Computed values

HSE06 on r2SCAN geometries run on non-crystalline InGaZnO4, Zn atom (bonded to 4 O; to 5 O without the defect; 3.45 Å from the defect) at interstitial H (charge +1; as a hydroxyl; nearest metals Ga at 2.4 Å, Ga at 2.5 Å, Zn at 2.7 Å, Ga at 3.0 Å and Ga at 3.1 Å) (remark: such values missed their lab check; a learned potential made the glass) finished: ⁶⁷Zn quadrupole coupling constant (C_Q) = 23.0 MHz